Calculated properties

tetragonal Ti2LaNaO6 (P4/mmm, No. 123) was studied in SevenNet-l3i5 (machine-learned potential), where its shear modulus (Hill average) equals 86.33 GPa, its Young's modulus (Hill average) equals 222.4 GPa, its elastic constant C11 equals 300.2 GPa, its elastic constant C12 equals 91.95 GPa, its elastic constant C13 equals 122.1 GPa and its elastic constant C33 equals 304.6 GPa.
cubic perovskite SnBaO3 (under uniaxial strain of +0.5% in the [001] direction) was studied in r2SCAN (remark: doubtful), where its hole mass (harmonic mean over directions) equals 1.035 m_e.
tetragonal ordered InP0.5As0.5 (P-4m2, No. 115) (ε_biax = -1% in the (110) plane) was studied in PBE, where its lattice constant a equals 4.299 Å, its lattice constant c equals 6.010 Å, its density equals 5.018 g/cm³, its mean distance to the nearest neighbour equals 2.608 Å, its shortest distance from P to its first shell of neighbours equals 2.593 Å and its longest distance from P to its first shell of neighbours equals 2.593 Å.
rhombohedral PtNi (R-3m, No. 166) (pressure: 1.5 GPa) was studied in optB88-vdW, where its calculated band gap equals 0.0 eV. In the lab, Pt0.5Ni0.5 (alloy, disordered fcc, Fm-3m) at ambient pressure shows a band gap of 0 eV (a metal, no gap).
Within LDA, cubic LaAlO3 (Pm-3m) is found to have a calculated band gap of 3.2 eV. When LaAlO3 (amorphous) is measured, the band gap is 5.6 eV.
An ultrathin sheet of VMoS3Te (isotropic in-plane strain of -1.2%) was studied in PBEsol, where its mean distance to the nearest neighbour equals 2.394 Å, its height between the outermost atoms equals 3.430 Å, its shortest distance from Te to its first shell of neighbours equals 2.665 Å and its longest distance from Te to its first shell of neighbours equals 2.696 Å.
monoclinic Nb6As5P (C2, No. 5) was studied in r2SCAN, where its energy of formation equals -0.8 eV per atom.
hexagonal RuTa4N5 (P-6m2, No. 187) was studied in r2SCAN, where its calculated band gap equals 0.0 eV.